Computed values

HSE06 predicts that a neutral Ge vacancy (3-fold site) in a sheet of Ge2O3 (simulation box of 30 atoms) has a thickness excluding van der Waals radii of 4.239 angstrom, an average nearest-neighbor outward relaxation at the defect site of 0.151 angstrom and a greatest distance moved by any host atom of 1.294 angstrom.
PBEsol gives Ti substituting for Mn in a sheet of MnAsSe4 (16.7% Ti substitution) a thickness excluding van der Waals radii of 3.094 angstrom, a mean distance between the dopant and its 6 nearest neighbours of 2.538 angstrom and a ΔA_atom/A_atom of 0.179 %.
HSE06 gives a neutral Si vacancy (next to 4 Si) in a sheet of Si2Se (simulation box of 24 atoms) a thickness excluding van der Waals radii of 6.994 angstrom, an average nearest-neighbor outward relaxation at the defect site of -0.177 angstrom and a greatest distance moved by any host atom of 0.518 angstrom.
r²SCAN gives P substituting for Se in a sheet of Sn3S4Se2 (25% P substitution) a thickness excluding van der Waals radii of 3.296 angstrom, a mean distance between the dopant and its 3 nearest neighbours of 2.613 angstrom and a ΔA_atom/A_atom of -1.740 %.